DFT results

We ran HSE06 on r²SCAN+rVV10 geometries on the (11-20)-oriented 180° domain wall in Al0.708Sc0.292N with the wurtzite structure ((11-20) armchair IDB, one 240-site random-alloy cell) (remark: not checked against measurements) and found that its domain-wall energy is 223 mJ/m² and its mean barrier for sideways motion of the flat domain wall by one step is 176 mJ/m².
When a Ga atom (bonded to 5 O at 1.90 to 2.00 Å) in amorphous InGaZnO4 (quenched sample no. 2, free of defects) is calculated with HSE06 on r²SCAN geometries (remark: such values missed their lab check; a learned potential made the glass; the sign means little, as η is near 1), the ⁷¹Ga QCC (C_Q) is 10.4 MHz.
We ran r²SCAN+rVV10 on the etch step *W + *Cl → WCl(g) (the W is an adatom, and takes Cl from the terrace) on W(110) with 0.9 Cl per nm² on its terrace (1.13 nm² cell) and found that its zero-point vibrational energy correction to the activation barrier is -0.02 eV.
We ran B2GP-PLYP-D3(BJ)//ωB97X-D3(BJ) on gaseous GeCl4(PMe3) (name: tetrachloro(trimethylphosphine)germanium) (remark: not checked against measurements) and found that its vertical ionization potential is 9.44 eV, its adiabatic ionization potential (cation consists of loosely bound fragments) is 7.55 eV, its vertical electron affinity (VEA) is 0.60 eV, its EA (adiabatic) is 1.68 eV and its first VDE of the corresponding monoanion is 2.74 eV.
When the gas-phase reaction Rh(OAc)3 + NH3 → Rh(NH2)(OAc)2 + AcOH is calculated with ωB97M(2)//PBE0-D3(BJ) (remark: not checked against measurements), the enthalpy of reaction at 298 K is 105.2 kJ/mol.
When an S atom (in Cl3HMoS; bonded to H and Mo) of the adsorbed product of the step O-MoCl4* + H2S → O-MoCl3(SH)* + HCl (earlier: MoCl5 binds at O-H and loses Cl as HCl) on α-cristobalite SiO2(101) with 4.9 single silanols per nm² (coverage 0.61 per nm²) is calculated with HSE06 ΔSCF on r²SCAN+rVV10 geometries (remark: not checked against measurements; the product may have lower forms), the S 2p3/2 chemical shift referenced to the sulfur atom bonded to 2 H in the free H2S molecule is -1.09 eV.
When interstitial P in α-Al2O3 in R-3c is calculated with DD-RSH-CAM (remark: a lower state may be missing; not converged with the cell's size; an unsure finite-size correction; the host's gap may be too wide; this method missed its lab check), the (+4/+5) thermodynamic transition level above the valence band edge is 2.98 eV and the (+4/+5) thermodynamic transition level below the conduction band edge is 7.00 eV.
When Σ3 (22-1)/(001)[1-10] asymmetric tilt grain boundary in fcc Cu is calculated with r2SCAN meta-GGA, the radius of the largest empty sphere, measured to the nearest atom center is 1.90 angstrom.
We ran HSE06 hybrid DFT on a regular O atom near the interface of amorphous Al2O3 on amorphous In3GaZn2O8 (6.8 Å into the amorphous In3GaZn2O8 from interface 1, total charge +1, reaction: O-H → H on another O, sought towards the channel's middle) (remark: one path at one site in one model; the start is hardly a minimum; not checked against measurements) and found that its forward barrier height is 0.01 eV.
When the reaction Ru(EtCp)2* → Ru(EtCp)* + (EtCp)* on Ru(0001) precovered with 5.0 O per nm² (1.59 nm² cell) is calculated with r²SCAN+rVV10//rev-vdW-DF2 (remark: the same calculation in rev-vdW-DF2 missed its lab check on clean surfaces' barriers; a lower path, on which other bonds change too, may exist; the path may rise further; any barrier to entering the layer is left out; only an estimate, as no saddle converged), the transition-state energy relative to the gas-phase reactant is -0.03 eV.
When atomic N adsorbed on β-Si3N4(0001) with 6.0 OH and 6.0 NH per nm² (coverage 0.67 per nm²) is calculated with ωB97M-V//r²SCAN+rVV10 (remark: not checked against measurements; the surface is metastable, as it has a lower form; a bond of the surface opens), the adsorption energy (negative if bound) is -1.25 eV and the E_ads (vs. ½ N2) is 3.76 eV.
We ran RPBE//rev-vdW-DF2 on CH2NH adsorbed on Ru/Si-terminated CsCl-type RuSi(110) (remark: the same calculation in rev-vdW-DF2 missed its lab check) and found that its adsorption energy E_ads (negative = bound) is -0.39 eV and its formation energy relative to CH4(g), NH3(g) and H2(g) is 2.07 eV.
When AlMe3 adsorbed on hydroxylated monoclinic HfO2(-111), with 2.3 terminal OH, 2.3 bridging OH and 2.3 H2O per nm² (coverage 0.76 per nm², intact) is calculated with RPA@PBEsol//r²SCAN+rVV10 (remark: not checked against measurements; counts from the monomer, though the vapour can be largely dimers; a bond of the surface opens), the adsorption energy (negative if bound) is -1.35 eV.
When the carbon interstitial in c-BN is calculated with r2SCAN meta-GGA (remark: the spin is unsure; a lower state may be missing), the on-site magnetic moment of C in the -1 charge state, integrated over the PAW sphere is 0.46 μ_B.
When interstitial H in a TaC(001)/m-HfO2(001)/TaC(001) stack (depth in electrode 3.8 Å (from interface 2), sheet density 7.5×10¹³ cm⁻²) is calculated with r2SCAN meta-GGA (remark: one site in one model), the minimum bond length at the H atom (H–C bond) is 1.12 angstrom and the net atomic charge of H from Bader analysis is -0.18 e.
When C2H4 adsorbed on the N-precovered Al-terminated θ-CuAl2(001) surface (10.9 N atoms/nm²) (slab area 1.46 × 10⁻¹⁴ cm² per cell) is calculated with rev-vdW-DF2 (remark: the surface itself rearranges; may include a further rebuilding of the surface), the Bader net charge Q_ads is -1.41 e, the ΔWF on adsorption is 0.38 eV and the wavenumber of the stiffest harmonic adsorbate mode is 2947 1/cm.